First-principles data

| crystal | space group | case | functional | result |
|---|---|---|---|---|
| BaSrOs2O6 | P4/mmm, No. 123 | - | DFT (r2SCAN) | atomic volume 13 Å^3/atom |
| Hf4Ta2O13 | Ima2, No. 46 | - | hybrid DFT (HSE06) | atomic volume 11 Å^3/atom |
| P2S8 | C2221, No. 20 | - | r²SCAN+D4 | atomic volume 26 Å^3/atom |
| BaSeS2 | P-421m, No. 113 | - | DFT (PBE) | theoretical E_gap 1.3 eV |
| Ba2ZrN2 | P-3m1, No. 164 | - | vdW-DF-cx | theoretical density 6.10 g/cm³; ΔE vs. competing phases 130 meV per atom; electronic DOS g(E_F) 0.53 per eV per atom |
| Br2O3 | P1, No. 1 | compare: elements | DFT-LDA | theoretical LDA band gap 1.87 eV |
| PdPtSe2 | Pmna | - | r²SCAN+rVV10 | atomic volume 21 Å^3/atom |
| cristobalite-type BAsO4 | - | - | r²SCAN+rVV10 | net magnetization 0.0 μB/atom |